DFT results

1. NaCl-type AlN with 8.33% Ga and 8.33% La substitution on the cation sublattice, stress-free, one quasi-random Al40Ga4La4N48 cell: r²SCAN+rVV10 (remark: this method missed its lab check) ΔE vs. wurtzite (B4) 505.9 meV per formula unit
2. cuprite Cu2O, Pd interstitial migration, path: the lowest for long-range travel, charge 0: GGA-PBEsol (remark: not checked against measurements) activation barrier for hopping 0.34 eV
3. α-cristobalite SiO2(101) with a single-silanol density of 4.9 nm⁻², band of the torsion of NH2 bonded to Hf (mixed with the bend of OH bonded to Hf and Si; one mode per cell) at the reacting site after the step O-HfBr3* + NH3 → O-HfBr2(NH2)* + HBr (earlier: HfBr4 binds at O-H and loses Br as HBr), 1.6 nm² cell: r²SCAN+rVV10 (remark: the product may have lower forms; less sure, as it couples to atoms that were held) portion of the band attributable to the stated motion 51 %
4. cubic Pt (Fm-3m, no. 225), P interstitial migration: r²SCAN+rVV10 + harmonic transition-state theory on rescaled r²SCAN geometries and vibrations (remark: not checked against measurements; run without spin, though r2SCAN would give the crystal moments; the small cell strains the saddle, raising its energy; most of the impurity would be trapped at vacancies, so a measured diffusivity would be lower) log₁₀ D (D in m²/s) at 100 °C -21.6, log₁₀ D (D in m²/s) at 400 °C -14.7, log₁₀ D (D in m²/s) at 800 °C -11.5, Arrhenius activation energy E_a of diffusion at 400 °C 1.14 eV, log10 D_0 (D_0 in m²/s, T = 400 °C) -6.2
5. Cu_3 cluster on TiN(111) with F at 100% of the next-layer N sites, lowest form found, unreacted with the surface: r²SCAN+rVV10 (remark: this method missed its lab check; the intact adatom is only metastable; an idealized termination) cluster binding energy per atom vs. separated adatoms on the surface (positive = bound) 1.46 eV, energy required to detach a single atom from the cluster onto the bare surface as an isolated adatom 2.03 eV
6. a-Ga2O3, Ga atom (bonded to 4 O; 3.93 Å from the defect) at an O vacancy holding one H (charge +1; as H on metal; the missing O was bonded to 3 Ga; nearest metals Ga at 1.6 Å, Ga at 2.8 Å, Ga at 3.0 Å, Ga at 3.1 Å and Ga at 3.3 Å): HSE06 on r²SCAN geometries (remark: such values missed their lab check; a learned potential made the glass) nuclear quadrupole coupling constant C_Q of ⁷¹Ga 16.0 MHz
7. Al(CH3CH(CH2)CH3)3I on D023-ZrAl3(110), Al-terminated: rev-vdW-DF2 (remark: this method missed its lab check; an adsorbate has partly split) E_form using solid Al and CH4, HI and H2 gases as references 4.82 eV
8. near-interfacial V_O in a stack of nitrided SiO2 on the polar basal planes of 4H-SiC, 0.4 Å into the amorphous SiO2 from interface 1, the Si face, (0001), of 4H-SiC against nitrided SiO2, total charge 0, reaction: Si-Si + HCl → Si-Cl + H-Si: RPBE (remark: one path at one site in one model; may include a change elsewhere in the stack; not checked against measurements) E_a,fwd 0.88 eV, energy of the transition state relative to the final state 1.60 eV, reaction energy -0.72 eV
9. hexagonal Ti (P6_3/mmc, no. 194), freestanding 5.1 nm thick membrane with (0001) surface orientation, made, 22 atomic layers, 300 K, current along [11-20]: RPBE on rescaled r²SCAN geometries (remark: not checked against measurements; functionals differ widely on its moments) ballistic conductance per unit width G/W 40.1 G₀/nm, ballistic electrical conductance divided by cross-section area 0.603 ×10¹⁵ S/m², ballistic G/A as a fraction of the bulk value 0.972, fraction of bulk conductivity at the same constant scattering time 0.887, percentage of ballistic conductance from the spin channel that dominates transport 50 %
10. monoclinic HfO2 (P21/c), Al on Hf's site next to Al on Hf's site, net spin 1 μB at charge -1 and 0 μB at charge -2, in a metastable form at charge -2: r²SCAN (remark: one charge is never the lowest (negative U); from an extrapolated curve; such barriers missed their lab check, and real ones can be far lower) activation barrier for capture of an electron at charge -1, Marcus model 1.36 eV
11. F-43m SiGe containing 3.7×10²⁰ cm⁻³ of Mn_Ge defects (1.56% of Ge sites), ordered alloy, periodic array of neutral dopants, at the undoped r2SCAN lattice: r²SCAN (remark: not checked against measurements) ⟨Δa/a⟩ expected on full cell relaxation 0.024 %, relative change in lattice parameter per unit dopant concentration 0.65 Å³, calculated E_g(strained) − E_g(unstrained) for the dopant-induced lattice strain alone 0.001 eV
12. diamond (C), Be(C)–O(C) pair, charge -1, spin 1/2, about Cs symmetry, nucleus: O with 2 C at 1.45 Å and 1 Be at 1.62 Å, part of the defect, 2.07 Å from the atom with the most spin: PBEsol on HSE06 geometries Fermi contact hyperfine coupling a_iso of ¹⁷O -186 MHz, ¹⁷O dipolar hyperfine coupling T (A∥ = a_iso + 2T) -14.4 MHz, atomic spin population (Voronoi partitioning) 0.101 electrons
13. the aqueous reaction SiF3(N(CH3)(SiH3)) + H3PO4 → SiH3(NHCH3) + SiF3(OP(O)(OH)2), undissociated molecules at 1 mol/L in pure water, no explicit solvent: ωB97M-V/C-PCM//B3LYP-D4 (remark: checked against only a few measurements) change in Gibbs energy on reaction at 25 °C -13.0 kJ mol⁻¹
14. cubic Y2O3 (Ia-3), Fe on Y's site, charge -1, spin 2, on the Y site with 6 O at a mean 2.28 Å, about Ci symmetry, nucleus: Fe with 6 O at 2.22 to 2.31 Å, part of the defect and with the most spin: HSE (remark: transition-metal guests' couplings missed their lab check; the orbital term is left out, and may be large) principal component of the ⁵⁷Fe hyperfine tensor (smallest in absolute value) -13.5 MHz, intermediate-magnitude eigenvalue of the iron-57 hyperfine A-tensor -21.2 MHz, largest-magnitude principal value of the ⁵⁷Fe hyperfine tensor -33.6 MHz, core contribution to A_iso(⁵⁷Fe) -32.0 MHz
15. Ni2Al3 (P-3m1), Ge migration by the vacancy mechanism, on Al's site, paired with a vacancy of Al, rich limits set by the pure elements or spontaneous vacancies, ignoring other compounds: PBEsol on r²SCAN geometries (remark: the same calculation in r2SCAN missed its lab check; an upper bound; diffusion in real samples may be far faster) Q with thermal equilibrium vacancies (Ni-rich limit) 2.64 eV, Q with thermal equilibrium vacancies (Al-rich limit) 3.67 eV
16. amorphous indium gallium oxide with an atomic In:Ga ratio of 2:1, O atom (bonded to 2 In and 1 Ga at 1.92 to 2.13 Å) (the higher in coupling of 2 such), defect-free, quenched sample 3: HSE06 on r²SCAN geometries (remark: such values missed their lab check; a learned potential made the glass) NQCC C_Q for ¹⁷O 4.99 MHz
17. single Cl atom on free-standing monolayer h-BN with a four-atom hole (one N and its three neighbours) whose 6 edge atoms are each terminated by one H, at the transition state for passing through: rev-vdW-DF2 on r²SCAN+rVV10 geometries magnetic moment from the integrated net spin density 1 μ_B
18. the aqueous cleavage of the Ge-Si bond of GeH2F-SiH3 (a cluster model of SiGe) by HF, 3 further explicit waters, etchant at 1 mol/L, direct path with no adduct: LC-ωPBE-D3(BJ)/SMD//B3LYP-D4 (remark: this method missed its lab check) G(reactant complex) − G(separated reactants) at 25 °C 22.3 kJ mol⁻¹, G_rel of the TS (Ge–F formation + Ge–Si scission + 3 H transfers, 25 °C, zero at isolated reactants) 169.3 kJ mol⁻¹, Gibbs free energy of the product complex relative to the separated reactants at 25 °C 4.0 kJ mol⁻¹
19. thallium-doped 4H-SiC (P6_3mc) with [Tl_C] = 7.6×10²⁰ cm⁻³ (1.56% of that sublattice), periodic array of neutral dopants, site beside 4 Si (hexagonal), at the undoped r2SCAN lattice, site symmetry 3m, no spin-orbit coupling: HSE06 on r²SCAN geometries (remark: not checked against measurements; another form is close in energy, and other methods may prefer it) Tl contribution to the conduction band minimum 2.6 %, minority-minus-majority spin splitting of the conduction band minimum (CBM) 0.010 eV
20. 2H-WSe2:Te (P63/mmc, [Te] = 3.2×10²⁰ cm⁻³, 1% of Se sites), bulk layered crystal, periodic array of neutral dopants, at the undoped r2SCAN+rVV10 lattice, no spin-orbit coupling: r²SCAN on r²SCAN+rVV10 geometries (remark: the same calculation in HSE06 missed its lab check) calculated change in E_g with doping (host-like valence edge to host-like conduction edge) -0.008 eV
21. cubic InP (indium phosphide) (F-43m, no. 216), gallium on the phosphorus sublattice at the In-core 90° Shockley partial dislocation, Burgers vector 1/6⟨112⟩, line along ⟨110⟩, glide plane (111), core structure: glide set, with the double-period reconstruction, one defect per 16.7 Å of line: HSE06 on r²SCAN geometries (remark: not checked against measurements; includes the potential of a charged line, which depends on the cell) +2/0 charge-state transition energy at the dislocation core, referenced to the bulk valence band edge 0.87 eV
22. amorphous In-Zn oxide (In:Zn = 1:5), O atom (neighbours Zn at 1.93 Å (which has 4 O), Zn at 1.96 Å (4 O), Zn at 2.00 Å (4 O), In at 2.15 Å (5 O)), defect-free, quenched sample 3, 1 eV broadening, energy scale calibrated to ZnO's measured peak: r²SCAN with a full core hole (remark: such values missed their lab check; a learned potential made the glass) O K-edge XAS peak position (5th of 5 peaks) 543.7 eV
23. H interstitial near the Si3N4–Si(111) interface, 5.8 Å into the Si from interface 1, bonded to 2 Si at charge +1, bonded to 1 Si at charge -1, Fermi level at the VBM of Si, against H2 molecules: HSE (remark: one site in one model; not checked against measurements) defect formation energy in charge state +1 0.72 eV, defect formation energy in charge state 0 1.63 eV, defect formation energy in charge state -1 2.39 eV
24. amorphous indium zinc oxide with an atomic In:Zn ratio of 5:1, 12 Zn atoms, defect-free, quenched sample 3: r²SCAN (remark: such values missed their lab check; a learned potential made the glass) all-site mean magnitude of C_Q (eQV_zz/h) for ⁶⁷Zn 18.2 MHz, average magnitude of C_Q(⁶⁷Zn) for the 8 Zn atoms bonded to 4 O 19.9 MHz, average magnitude of C_Q(⁶⁷Zn) for the 4 Zn atoms bonded to 5 O 14.8 MHz